Computed values

We ran HSE06-D3(BJ)//r2SCAN+rVV10 on the reaction O-H* + Ta(NMe2)5 → O-Ta(NMe2)4* + HNMe2 (first ligand exchange) on hydroxylated monoclinic ZrO₂(1̄11) with 2.3 terminal OH, 2.3 bridging OH and 2.3 H₂O per nm² (1.33 nm² surface cell) (remark: not checked against measurements) and found that its energy of adsorption before reaction, with negative values for bound states is -1.15 eV, its net reaction energy including product desorption, from separated reactants to separated products is -0.92 eV, its E_rxn at the most stable site found (separated products vs. separated reactants) is -1.81 eV, its energy of reaction from isolated reactants to adsorbed products, before any product desorbs is -1.50 eV and its desorption energy E_des (gaseous product) is 0.58 eV.
We ran HSE06-D3(BJ)//r2SCAN+rVV10 on the ligand transfer F* + SnCl4 → Cl* + SnFCl3, which hands Cl to a top Si atom (originally bonded to 3 O and 1 F) on α-cristobalite SiO₂(101), θ(F) = 4.9 nm⁻² (1.63 nm² surface cell) (remark: not checked against measurements) and found that its energy of adsorption before the reaction step (negative if bound) is -0.45 eV, its reaction energy ΔE = E(separated products) − E(separated reactants) is 0.85 eV, its energy of reaction from the isolated reactants to the adsorbed products, without desorption is 0.37 eV and its desorption energy of the product molecule is 0.48 eV.
We ran ωB97M-V//r2SCAN+rVV10 on the ligand transfer F* + SiCl2(CH3)2 → Cl* + SiFCl(CH3)2, which hands Cl to a top Si atom (originally bonded to 3 N and 1 F) on β-Si3N4(0001) with 6.0 F and 6.0 NH per nm² (1.50 nm² cell) (remark: not checked against measurements) and found that its energy of adsorption before the reaction step (negative if bound) is -0.46 eV, its reaction energy ΔE = E(separated products) − E(separated reactants) is 0.15 eV, its energy of reaction from the isolated reactants to the adsorbed products, without desorption is -0.41 eV and its desorption energy of the product molecule is 0.56 eV.
When the ligand transfer O* + NbCl5 → O-NbCl4* + Cl*, which hands Cl to a top Ga atom (originally bonded to 3 O) on clean (010) facet of β-Ga₂O₃ (1.37 nm² surface cell) is calculated with rev-vdW-DF2//r2SCAN+rVV10 (remark: not checked against measurements; the surface is metastable, as it has a lower form), the energy of adsorption before the reaction step (negative if bound) is -3.07 eV.
We ran RPBE//r2SCAN+rVV10 on the ligand transfer F* + SiHCl(CH3)2 → H* + SiFCl(CH3)2, which hands H to a top Zr atom (originally bonded to 6 F) on (100) crystal plane of beta-phase ZrF₄, as a surface (1.54 nm² surface cell) (remark: not checked against measurements) and found that its energy of adsorption before the reaction step (negative if bound) is 0.40 eV, its reaction energy ΔE = E(separated products) − E(separated reactants) is 1.14 eV, its energy of reaction from the isolated reactants to the adsorbed products, without desorption is 1.08 eV and its desorption energy of the product molecule is 0.06 eV.
When the ligand transfer F* + BCl3 → Cl* + BFCl2, which hands Cl to a top Mg atom (originally bonded to 5 F; already with 1 Cl in place of as many F) on MgF2(110) (1.58 nm² cell) is calculated with r2SCAN+rVV10 (remark: not checked against measurements), the energy of adsorption before the reaction step (negative if bound) is -1.10 eV and the energy of reaction from the isolated reactants to the adsorbed products, without desorption is -0.37 eV.
When the etch step H(g) → H (on its neighbour Si), with the surface's Si-Si parted (the first reaction of H• near the Si-Si back bond of (*GeCl)(*Si)2SiCl) on Si₀.₅Ge₀.₅(100)(2×1) with one Cl per dimer atom (near the site: one Si atom starts bonded to Si at 2.36, Si at 2.36, Si at 2.39, Ge at 2.41 Å, 1.22 nm² cell) is calculated with HSE06-D3(BJ)//r2SCAN+rVV10 with a ωB97M-V cluster correction (remark: not checked against measurements; one random arrangement of the alloy), the energy of adsorption before the reaction step (negative if bound) is -0.01 eV and the reaction energy ΔEr from the isolated reactants to the product is -0.96 eV.
We ran rev-vdW-DF2//r2SCAN+rVV10 on the reaction Ga(CH3)3(g) + H* → Ga(CH3)2* + CH4(g) (exchange with a surface group; the two bonds swap partners) at a surface Ge atom on hydrogen-covered germanium (110) surface (1.36 nm² surface cell) (remark: not checked against measurements) and found that its energy of adsorption before reaction, with negative values for bound states is -0.39 eV, its net reaction energy including product desorption, from separated reactants to separated products is -1.07 eV, its energy of reaction from isolated reactants to adsorbed products, before any product desorbs is -1.20 eV and its desorption energy E_des (gaseous product) is 0.13 eV.
We ran r2SCAN+rVV10 on the reaction AsH2C(CH3)3(g) + CH3* → AsHC(CH3)3* + CH4(g) (exchange with a surface group; the molecule's H atom bonds to the surface group's C atom, and the rest of the molecule stays on the surface) at a surface Ga atom on otherwise bare GaAs(110) (As-H at a neighbouring site, 1.35 nm² periodic surface cell) (remark: not checked against measurements) and found that its energy of adsorption before reaction, with negative values for bound states is -1.10 eV, its net reaction energy including product desorption, from separated reactants to separated products is -0.90 eV, its E_rxn at the most stable site found (separated products vs. separated reactants) is -0.98 eV, its energy of reaction from isolated reactants to adsorbed products, before any product desorbs is -1.11 eV and its desorption energy E_des (gaseous product) is 0.21 eV.
When the reaction H2 → H* + H* (dissociative adsorption) on bare InP film surface, (110) orientation (1.47 nm² surface cell) is calculated with rev-vdW-DF2//r2SCAN+rVV10 (remark: not checked against measurements), the energy of adsorption before reaction, with negative values for bound states is -0.07 eV, the overall reaction energy, from the separated reactants to the product is 0.25 eV and the ΔE_rxn from the separated reactants to the product, at the most favourable site found is -0.17 eV.
We ran rev-vdW-DF2//r2SCAN+rVV10 on the reaction SiF4(g) → SiF3* + F* (dissociative adsorption; SiF3 goes to the Si atom and F to the C atom) at an atom of a step's edge and the lower terrace's nearest (bare Si and bare C) on 4H-polytype SiC, (0001̄) surface with bilayer steps, remaining dangling bonds terminated by H (2.62 nm² surface cell) (remark: not checked against measurements) and found that its energy of adsorption before reaction, with negative values for bound states is -0.27 eV, its overall reaction energy, from the separated reactants to the product is -0.75 eV and its ΔE_rxn from the separated reactants to the product, at the most favourable site found is -2.67 eV.
We ran rev-vdW-DF2//r2SCAN+rVV10 on the ligand transfer F* + Si(CH3)3(NMe2) → NMe2* + SiF(CH3)3, which hands NMe2 to the added Al atom (originally bonded to 5 F) on α-AlF₃(011̄2) with a single AlF₃ ad-unit (1.92 nm² surface cell) (remark: not checked against measurements) and found that its energy of adsorption before the reaction step (negative if bound) is -1.40 eV, its energy of reaction from the isolated reactants to the adsorbed products, without desorption is -0.69 eV and its ΔE_rxn (separated reactants → separated products, lowest-energy surface configuration found) is -0.70 eV.
We ran HSE06-D3(BJ)//r2SCAN+rVV10 on the reaction O-ZnMe* + H2O → O-Zn(OH)* + CH4 (co-reactant's ligand exchange; following O-H* + ZnMe2 → O-ZnMe* + CH4; the grafted Zn is bonded to one O and one OH of the surface) on hydroxylated wurtzite ZnO(0001), OH_br density = 5.6 nm⁻² (br = bridging) (1.08 nm² surface cell) (remark: not checked against measurements; the polar slab has an unscreened field) and found that its energy of adsorption before reaction, with negative values for bound states is -1.15 eV, its net reaction energy including product desorption, from separated reactants to separated products is -0.76 eV, its energy of reaction from isolated reactants to adsorbed products, before any product desorbs is -0.91 eV and its desorption energy E_des (gaseous product) is 0.15 eV.
We ran HSE06-D3(BJ)//r2SCAN+rVV10 on the reaction (O)2AlMe* + H2O → (O)2Al(OH)* + CH4 (co-reactant's ligand exchange; following O-H* + AlMe3 → O-AlMe2* + CH4 and then O-H* + O-AlMe2* → (O)2AlMe* + CH4; the grafted Al is bonded to two O and one OH of the surface) on hydroxylated α-Al₂O₃ substrate, (0001) face, bridging OH site density 15.3 nm⁻² (1.37 nm² surface cell) (remark: not checked against measurements) and found that its energy of adsorption before reaction, with negative values for bound states is -0.66 eV, its net reaction energy including product desorption, from separated reactants to separated products is -1.44 eV, its energy of reaction from isolated reactants to adsorbed products, before any product desorbs is -1.64 eV and its desorption energy E_des (gaseous product) is 0.20 eV.
When the reaction SiH2Cl2(g) → SiH2Cl* + Cl* (dissociative adsorption; SiH2Cl goes to the Ge atom and Cl to the B atom) at the two atoms of one dimer (bare Ge and bare B) on otherwise H-terminated Ge(001)-(2×1) (2.56 nm² surface cell) is calculated with RPBE//r2SCAN+rVV10 (remark: not checked against measurements), the energy of adsorption before reaction, with negative values for bound states is 0.36 eV.
We ran HSE06-D3(BJ)//r2SCAN+rVV10 with a ωB97M-V cluster correction on the reaction SiH2Cl2(g) → SiH2Cl* + Cl* (dissociative adsorption; SiH2Cl goes to the P atom and Cl to the Ge atom) at the two atoms of one dimer (bare Ge and bare P) on otherwise H-terminated Ge(001)-(2×1) (2.56 nm² surface cell) (remark: not checked against measurements) and found that its energy of adsorption before reaction, with negative values for bound states is -0.52 eV and its overall reaction energy, from the separated reactants to the product is -0.31 eV.
When the etch step (*Si)(*SiH)2Si• + CH2F2(g) → (*Si)(*SiH)2SiF + CH2F(g) (the dangling bond taking F from CH2F2) on Si(110), with one H on each top Si atom (1.25 nm² cell) is calculated with RPBE//r2SCAN+rVV10 (remark: not checked against measurements), the energy change on adsorption of the intact reactant (negative if bound) is 0.09 eV, the reaction energy ΔEr (free reactants → free products) is -0.46 eV, the ΔE_rxn from isolated reactants to adsorbed products (before desorption) is -0.38 eV and the desorption energy E_des of the volatile product is -0.08 eV.
When the ligand transfer F* + Zn(CH3)2 → CH3* + ZnF(CH3), which hands CH3 to a top La atom (originally bonded to 9 F) on (0001)-oriented LaF₃ surface (1.33 nm² surface cell) is calculated with r2SCAN+rVV10 (remark: not checked against measurements), the energy of adsorption before the reaction step (negative if bound) is -0.77 eV and the energy of reaction from the isolated reactants to the adsorbed products, without desorption is 0.88 eV.
When the reaction O-H* + ZnEt2 → O-ZnEt* + C2H6 (first ligand exchange) on hydroxylated MgO(111), with 13.1 bridging OH per nm² (0.91 nm² supercell) is calculated with r2SCAN+rVV10 (remark: not checked against measurements), the energy change on reactant adsorption (adsorbed minus separated) is -0.75 eV, the reaction energy after byproduct desorption, relative to the separated reactants is -1.41 eV, the E(adsorbed products before desorption) − E(separated reactants) is -1.71 eV and the desorption energy of the gaseous byproduct is 0.29 eV.
When the etch step CCl4(g) → CCl3 (near the surface, with no covalent bond to it) + Cl (on 1 W), where the CCl3 is held as a cation (CCl4 breaking its C-Cl bond) on bare (001) surface of monoclinic WO₃ (1.08 nm² surface cell) is calculated with HSE06-D3(BJ)//r2SCAN+rVV10 (remark: not checked against measurements), the energy of adsorption before the reaction step (negative if bound) is -0.60 eV and the reaction energy ΔEr from the isolated reactants to the product is 0.65 eV.
When the ligand transfer F* + SiHCl(CH3)2 → Cl* + SiHF(CH3)2, which hands Cl to a top Sn atom (originally bonded to 5 O and 1 F) on fluorinated (110)-oriented rutile SnO₂ with a surface fluorine concentration of 9.3 atoms nm⁻² (1.29 nm² surface cell) is calculated with RPBE//r2SCAN+rVV10 (remark: not checked against measurements; sensitive to the slab's thickness), the energy of adsorption before the reaction step (negative if bound) is 0.14 eV, the reaction energy ΔE = E(separated products) − E(separated reactants) is -0.41 eV, the energy of reaction from the isolated reactants to the adsorbed products, without desorption is -0.19 eV and the desorption energy of the product molecule is -0.22 eV.
When the ligand transfer F* + AlCl(CH3)2 → CH3* + AlFCl(CH3), which hands CH3 to a top Sc atom (originally bonded to 6 F) on ScF3(100) at its sixfold site (1.62 nm² cell) is calculated with RPBE//r2SCAN+rVV10 (remark: not checked against measurements), the energy of adsorption before the reaction step (negative if bound) is -0.57 eV, the reaction energy ΔE = E(separated products) − E(separated reactants) is 0.73 eV, the energy of reaction from the isolated reactants to the adsorbed products, without desorption is -0.68 eV and the desorption energy of the product molecule is 1.41 eV.
When the etch step *HfF2 + HF(g) → *HfF2-F + H (on 1 O), where F is shared with Hf (HF splitting its H-F bond; once the site has reacted with 2 HF) on bare monoclinic HfO2(001) (1.06 nm² cell) is calculated with ωB97M-V//r2SCAN+rVV10 (remark: not checked against measurements; the surface is metastable, as it has a lower form), the energy of adsorption before the reaction step (negative if bound) is -0.61 eV.
When the ligand transfer F* + AlCl(CH3)2 → Cl* + AlF(CH3)2, which hands Cl to a top Li atom (originally bonded to 5 F) on (100)-oriented LiF surface (1.18 nm² surface cell) is calculated with rev-vdW-DF2//r2SCAN+rVV10 (remark: not checked against measurements), the energy of adsorption before the reaction step (negative if bound) is -1.19 eV and the reaction energy ΔE = E(separated products) − E(separated reactants) is 0.12 eV.